HSE run on Sb3AsTe6 [P21/m] finished: calculated band gap = 0.4 eV
r²SCAN run on Hf2Pd9Hg [P4/mmm] finished: calculated band gap = 0.0 eV